Computed values

Sc₂Cu₃Ag (space group P4mm) by r2SCAN -> perceptual lightness L* 74, CIELAB a* -5, CIELAB b* (+ yellow, − blue) -1, colour coordinate C* (CIELAB) 5
Nd₅CuBi₃ (space group P6₃/mcm) by r2SCAN+rVV10 -> copper electric field gradient (V_zz) -2.14 ×10²¹ V/m², EFG asymmetry (Cu) 0.00, magnitude of C_Q(Cu) 11.4 MHz, highest nuclear quadrupole resonance frequency of copper 5.70 MHz, bismuth electric field gradient (V_zz) 9.79 ×10²¹ V/m², EFG asymmetry (Bi) 1
SrCuNiF₆ (space group C2) by r2SCAN+U -> magnetic polarization J 0.28 T
Ca2Pd4Ga5 (space group Fmmm) by r2SCAN -> interband contribution to ε_2 at 3 eV 9.1, interband contribution to ε_2 at 5 eV 6.3
Y₃RhPd₂InSn₂ (space group Amm2) by r2SCAN -> absorption cross section per particle volume (C_abs/V) for a small sphere immersed in water, 400 to 700 nm 12 μm²/μm³, absorption cross section per particle volume (C_abs/V) for a small sphere immersed in water, 700 to 1350 nm 5.6 μm²/μm³
CsHgAsCl₆ (space group P312) by r2SCAN+rVV10 -> basal-plane hole effective mass 26 m0, c-axis hole effective mass 6.6 m0
Ti₂NbAl₅ (space group I4/mmm) by r2SCAN -> unscreened Drude plasma energy 3.70 eV, lowest bare plasma energy over all polarisations 3.32 eV, lowest plasmon frequency 17.20 eV, solar absorptivity of the opaque material 44 %, luminous transmittance T_lum for a 10 nm thin film 21 %, hyperbolic spectral bandwidth Δ(ħω) 0.00 eV
SrMnAuP (space group P4/nmm) by r2SCAN -> worst-axis resistivity scaling figure of merit ρ_0 × λ 123 ×10⁻¹⁶ Ω m²
BaPt₅Sn₂ (space group Immm) by r2SCAN -> unscreened Drude plasma energy 3.79 eV, lowest bare plasma energy over all polarisations 3.42 eV, lowest plasmon frequency 13.02 eV, quasi-static Q_LSPR (−ε_1/ε_2) at 633 nm 0.26, solar absorptivity of the opaque material 39 %, luminous transmittance T_lum for a 10 nm thin film 24 %
CsPbMnCl₆ (space group P1) by r2SCAN+U+rVV10 -> manganese electric field gradient (V_zz) -2.27 ×10²¹ V/m², EFG asymmetry (Mn) 0.22, magnitude of C_Q(Mn) 18.1 MHz, highest nuclear quadrupole resonance frequency of manganese 5.38 MHz
TaMnCo (space group Imma) by r2SCAN -> interband contribution to ε_2 at 0.5 eV 66, interband contribution to ε_2 at 0.75 eV 48, interband contribution to ε_2 at 1 eV 43, interband contribution to ε_2 at 1.25 eV 38, interband contribution to ε_2 at 1.5 eV 35, interband contribution to ε_2 at 2 eV 32
CaLa₂N (space group R3m) by r2SCAN+rVV10 -> local magnetic moment on Ca 0.12 μB
Ag₂ZnSeBr₂ (space group Cmc2₁) by r2SCAN+rVV10 -> a-axis hole effective mass 0.67 m0, c-axis hole effective mass 1.9 m0, hole effective mass along [010] 4.6 m0
C30H22N2O2S4 (space group P-1) by r2SCAN+rVV10 -> effective mass of holes at 18° to the a-axis 2.6 m0, hole effective mass m_h* at 18° from the b* axis 3.2 m0, valence-band hole effective mass at an angle of 4° to the reciprocal axis c* 7.0 m0
Sc₃BiAsO (space group P2₁/m) by r2SCAN -> unscreened Drude plasma energy 2.05 eV, lowest bare plasma energy over all polarisations 1.45 eV, lowest plasmon frequency 14.84 eV, solar absorptivity of the opaque material 63 %, luminous transmittance T_lum for a 10 nm thin film 35 %, hyperbolic spectral bandwidth Δ(ħω) 0.00 eV
NiAgZn₂ (space group P4/mmm) by r2SCAN -> unscreened Drude plasma energy 7.67 eV, lowest bare plasma energy over all polarisations 7.26 eV, lowest plasmon frequency 10.48 eV, quasi-static Q_LSPR (−ε_1/ε_2) at 633 nm 1.0, solar absorptivity of the opaque material 30 %, luminous transmittance T_lum for a 10 nm thin film 45 %
Y₄Sn₂N (space group I4/mmm) by r2SCAN -> ⟨ε_2^inter⟩ (800–2500 nm) 16
ScCu₂ (space group I4/mmm) by r2SCAN -> average Bader charge of Sc 1.52 e, average Bader charge of Cu -0.76 e
Cs₅Mn₂S₆ (space group C2/c) by r2SCAN+rVV10 -> shortest Mn–S bond length 2.18 Å, shortest Cs–S bond length 3.33 Å
Ti₄GaSn (space group P-6m2) by r2SCAN -> calculated electronic band gap E_g with SOC included 0.00 eV
Ba₂CuTeO₆ (space group I4/mmm) by r2SCAN -> largest magnetic moment from the spin density integrated over an atomic sphere 0.66 μB
RbC₄O₂N₂H₃S (space group C2/m) by HSE06 -> calculated E_gap 3.97 eV
SrLa₂RhO₆ (space group P2₁/c) by r2SCAN -> net magnetic moment μ 0.10 Bohr magnetons per atom
Ca₂PdGa₃ (space group P6₃/mmc) by r2SCAN -> ε_1 at 633 nm -10, imaginary part of the relative permittivity at 633 nm 17